DFT results

Within HSE06, the Zn-for-Ga or Zn-for-In substitution at the heterointerface of In0.5Ga0.5As on (001)-oriented InP (impurity sheet density 1.43×10¹⁴ cm⁻²) is found to have an energy to transfer the dopant from the InP interior to the interface of -0.25 eV, an energy to transfer the dopant from the In0.5Ga0.5As interior to the interface of 0.04 eV and a dopant energy in bulk In0.5Ga0.5As relative to bulk InP of -0.30 eV.
Mo in place of Ni at the interface of NiSi0.5Ge0.5(010) on Si0.5Ge0.5(001) (0.81×10¹⁴ per cm²) was studied in r²SCAN (remark: an idealized interface; this method failed its lab check), where its energy to transfer the dopant from the NiSi0.5Ge0.5 interior to the interface equals -0.21 eV and its electron Schottky barrier height shift, doped minus undoped equals 0.01 eV.
S_Ge or S_Si at the Ge/Si(001) interface (impurity sheet density 1.69×10¹⁴ cm⁻²) was studied in HSE06, where its ΔE_seg (bulk Si → interface) equals 0.01 eV, its ΔE_seg (bulk Ge → interface) equals 0.01 eV and its impurity energy in bulk germanium relative to bulk silicon equals 0.00 eV.
Within r²SCAN, PdGe(001)/Ge(111) contact with B dopant atoms on interfacial Ge sites (impurity sheet density 1.2×10¹⁴ cm⁻²) (remark: an idealized interface; this method failed its lab check) is found to have a ΔE_seg (bulk Ge → interface) of -0.40 eV, an energy to transfer the dopant from the PdGe interior to the interface of -0.95 eV and a dopant energy difference (PdGe interior minus Ge interior) of 0.55 eV.
Within r²SCAN, hydrogen on an interstitial interface site of a PtSi(001) film on Si(001) (impurity sheet density 0.84×10¹⁴ cm⁻²) (remark: another sort of site lies lower; an idealized interface; this method failed its lab check) is found to have a ΔE_seg (bulk Si → interface) of -1.54 eV, an energy to transfer the dopant from the PtSi interior to the interface of -1.44 eV and a dopant energy difference (PtSi interior minus Si interior) of -0.09 eV.
TiC(111)/4H-SiC(000-1) interface with interstitial fluorine (impurity sheet density 0.76×10¹⁴ cm⁻²) was studied in r²SCAN (remark: the reference site may not be converged; an idealized interface; this method failed its lab check on Si and Ge), where its E_interface − E_bulk(4H-SiC) of the dopant equals -1.03 eV and its energy to transfer the dopant from the TiC interior to the interface equals -0.19 eV.
Within r²SCAN, S in place of As or P at the interface of In0.5Al0.5As on InP(001) (1.43×10¹⁴ per cm²) is found to have an energy to transfer the dopant from the InP interior to the interface of 0.00 eV, an energy to transfer the dopant from the In0.5Al0.5As interior to the interface of -0.07 eV and a dopant energy in bulk In0.5Al0.5As relative to bulk InP of 0.07 eV.
Within r²SCAN, Ga_Si substitutional defect at the interface between Al(001) and Si(001) (impurity sheet density 1.69×10¹⁴ cm⁻²) (remark: another sort of site lies lower; the contact is strongly strained; an idealized interface; this method failed its lab check) is found to have a ΔE_seg (bulk Si → interface) of -0.64 eV.
O as an interstitial at the interface of C54-TiSi2(010) on Si(001) (0.67×10¹⁴ per cm²) was studied in r²SCAN (remark: the contact is strongly strained; an idealized interface; this method failed its lab check), where its ΔE_seg (bulk Si → interface) equals -0.73 eV and its interface segregation energy relative to bulk C54-TiSi2 equals -1.92 eV.
C49-TiSi2(131)/Si(111):F_i (interface site) (impurity sheet density 0.65×10¹⁴ cm⁻²) was studied in r²SCAN (remark: another sort of site lies lower; an idealized interface; this method failed its lab check), where its ΔE_seg (bulk Si → interface) equals -1.29 eV, its dopant segregation energy, C49-TiSi2 bulk to interface equals -3.57 eV and its electron Schottky barrier height shift, doped minus undoped equals -0.05 eV.
PdGe(001)/Ge(111) contact with Ga dopant atoms on interfacial Ge sites (impurity sheet density 1.2×10¹⁴ cm⁻²) was studied in HSE06 (remark: an idealized interface; the same calculation in r2SCAN failed its lab check), where its ΔE_seg (bulk Ge → interface) equals -0.98 eV, its energy to transfer the dopant from the PdGe interior to the interface equals -0.15 eV and its dopant energy difference (PdGe interior minus Ge interior) equals -0.84 eV.
Within r²SCAN, Al_Si substitutional defect at the Si(111)/C49-TiSi2(131) interface (impurity sheet density 1.3×10¹⁴ cm⁻²) (remark: an idealized interface; this method failed its lab check) is found to have a ΔE_seg (bulk Si → interface) of -1.25 eV, a dopant segregation energy, C49-TiSi2 bulk to interface of -0.13 eV, a ΔE_part = E(in C49-TiSi2) − E(in Si) of -1.13 eV and an electron Schottky barrier height shift, doped minus undoped of -0.07 eV.
W in place of Ti at the interface of C49-TiSi2(010) on Si(001) (1.69×10¹⁴ per cm²) was studied in HSE06 (remark: the contact is strongly strained; an idealized interface; the same calculation in r2SCAN failed its lab check), where its dopant segregation energy, C49-TiSi2 bulk to interface equals -0.93 eV.
Bi in place of Si at the interface of NiSi2(111) on Si(111), type B (1.95×10¹⁴ per cm²) was studied in r²SCAN (remark: a nearly equal site gives another shift; an idealized interface; this method failed its lab check), where its ΔE_seg (bulk Si → interface) equals -0.59 eV, its energy to transfer the dopant from the NiSi2 interior to the interface equals -1.86 eV, its dopant energy difference (NiSi2 interior minus Si interior) equals 1.27 eV and its electron Schottky barrier height shift, doped minus undoped equals -0.35 eV.
Within r²SCAN, Pt in place of Ni at the interface of NiSi(100) on Si(111) (0.65×10¹⁴ per cm²) (remark: the contact is strongly strained; an idealized interface; this method failed its lab check) is found to have an energy to transfer the dopant from the NiSi interior to the interface of -0.68 eV.
Te in place of Ge or Si at the interface of NiSi0.5Ge0.5(010) on Si0.5Ge0.5(001) (1.62×10¹⁴ per cm²) was studied in r²SCAN (remark: a nearly equal site gives another shift; a lone dopant may differ; an idealized interface; this method failed its lab check), where its energy to transfer the dopant from the NiSi0.5Ge0.5 interior to the interface equals -0.69 eV, its dopant energy in bulk NiSi0.5Ge0.5 relative to bulk Si0.5Ge0.5 equals -0.52 eV and its electron Schottky barrier height shift, doped minus undoped equals -0.30 eV.